Computed values

Within r2SCAN, MoCo3Al2 [P4/mmm] is found to have a mean density of states in a window of roughly ±0.4 eV centred on EF of 0.495 states/eV per atom.